Simulation summary

Calculations on orthorhombic O4Te3Y4 [Amm2, No. 38] with DFT-r2SCAN yield a density of 5.96 g/cm³.
With r2SCAN+rVV10, we obtain for orthorhombic Br5Cu2K2 [Ima2, No. 46] a density of 3.89 g/cm³.